DFT results

formula, case, functional, remark, log10 of the number of barrier crossings per second per free site from the gas at 1 Torr and 100 °C, log10 of the number of barrier crossings per second per free site from the gas at 1 Torr and 200 °C, log10 of the number of barrier crossings per second per free site from the gas at 1 Torr and 300 °C, log10 of the number of barrier crossings per second per free site from the gas at 1 Torr and 400 °C, log_10 k(100 °C) for barrier crossing by the adsorbed reactant (k in s⁻¹), log_10 k(200 °C) for barrier crossing by the adsorbed reactant (k in s⁻¹)
α-cristobalite SiO2(101) with 4.9 single silanols per nm², "reaction O-WF5* + iPrOH → O-WF4(OiPr)* + HF (co-reactant's ligand exchange; following O-H* + WF6 → O-WF5* + HF; the grafted W is bonded to one O of the surface), 1.63 nm² cell", transition-state theory on RPBE//r2SCAN+rVV10, r2SCAN+rVV10 missed its lab check on barriers, -14.5, -11.4, -9.4, -7.9, -6.4, -2.5